Calculated properties

crystal & symmetry & case & method & remark & result & observed \\
\hline
S3SeSn2 & P3m1 & - & rev-vdW-DF2 & - & mean atomic volume 23 A^3/atom & - \\
B7N8Sb & Cm & - & WC & doubtful: it includes the strain energy of another functional's geometry & formation energy -1.1 eV per atom & - \\
MgO4Zn3 & P3m1 & biaxially strained by +1.2% in the (0001) plane & PET-OMAD-S+D3(BJ) (machine-learned potential) & - & mean atomic volume 12 A^3/atom & - \\
PtPd2NiSi4 & Pm & -0.75% biaxial strain in the (001) plane & PBEsol & - & electronic density of states near the Fermi level (within about 0.2 eV) 0.305 states/eV per atom; strain energy Es 1.316 meV/atom; average in-plane stress (σxx + σyy)/2 (tensile > 0) -1.986 GPa & - \\
Al2Bi3In & P3m1 & - & PBE & - & formation energy 0.0 eV per atom & - \\
t-O2Zr & - & - & PBE & - & shear modulus (VRH average) 48.13 GPa; E_Hill 131.7 GPa; c11 339.8 GPa; c12 212.4 GPa; c13 51.70 GPa & Young's modulus 200 GPa (tetragonal, ceramic); O2Zr (phase not stated): shear modulus 95 GPa (ceramic, 298 K, dense, CaO-stabilised) \\
B2HgO6Sr2 & R-3m & biaxially strained by -3% in the (0001) plane & r²SCAN & doubtful & orientationally averaged effective hole mass (harmonic average) 1.224 m_e & - \\
Ge7Si & P3m1 & [11-20] axis strained by -2.25%, remaining dimensions unchanged & PBEsol & without LO-TO splitting & maximum zone-center phonon frequency (no LO-TO splitting) 397 cm-1 & - \\
AsCsF6 & R-3 & - & PBE & doubtful & mean atomic volume 20 A^3/atom & - \\
C5Ge2Si5 & Cm & at a pressure of 4 GPa & r²SCAN & doubtful: the cells may differ in a second way, such as a distortion that only some of them made, so their differences needn't come from the stated change & electronic density of states near the Fermi level (within about 0.4 eV) 0.237 states/eV per atom & - \\
In2N5Sc3 & I4/mmm & - & PBEsol & - & shear modulus (VRH average) 129.4 GPa; E_Hill 318.9 GPa; c11 388.9 GPa; c12 83.69 GPa; c13 126.3 GPa & - \\
BiLiOS & P4/nmm & - & vdW-DF-cx & without LO-TO splitting & maximum zone-center phonon frequency (no LO-TO splitting) 494 cm-1 & - \\
In2SeTe & - & two-dimensional crystal, uniaxial strain of +1% in the sheet plane, transverse to the shortest primitive vector & SevenNet-l3i5 (machine-learned potential) & without LO-TO splitting & maximum zone-center phonon frequency (no LO-TO splitting) 193 cm-1 & - \\
Ba2LaO6Ta & P4/mmm & - & PBEsol & - & mean atomic volume 16 A^3/atom & - \\
As2Sb2SeTe5 & Pm & - & PBE & - & orientationally averaged effective hole mass (harmonic average) 0.145 m_e & - \\
PbHgSSe & Pmm2 & - & PBE & - & formation energy -0.2 eV per atom & - \\
AlH4Tl & I4/mcm & biaxially strained by +1.5% in the (001) plane & PBE & - & strain perpendicular to the (001) plane -1.386 % & - \\
AlN8ScY6 & C2/m & - & PBEsol & - & formation energy -1.7 eV per atom & - \\
AgCuGaInO4 & P3m1 & - & SevenNet-0 (machine-learned potential) & - & bulk modulus 129 GPa & - \\
C4CoSc3 & Immm & -3% axial strain in the [100] direction & SCAN & - & electronic density of states near the Fermi level (within about 0.2 eV) 0.355 states/eV per atom & - \\
AlN3ScY & Imm2 & at a pressure of 12 GPa & SCAN & doubtful & effective mass of electrons 0.30 m_e & - \\
C5Ti4W & R-3m & biaxially strained by -2.25% in the (0001) plane & PBE & - & mean atomic volume 10 A^3/atom & - \\
O9Pb3Sn2Zr & Pmm2 & - & SevenNet-l3i5 (machine-learned potential) & - & mean atomic volume 15 A^3/atom & - \\
HfMoSi & Pnma & - & SevenNet-l3i5 (machine-learned potential) & - & formation energy -0.7 eV per atom & - \\